Calculated properties

Within r2SCAN, P substitution for Ti at the (131) TB of C54 TiSi2 (one impurity atom per 0.73 nm², a being the shortest cell edge and c the longest) (remark: not checked against measurements) is found to have a solute binding energy at the most stable site relative to a substitutional site in bulk TiSi2, negative if bound of -1.15 eV.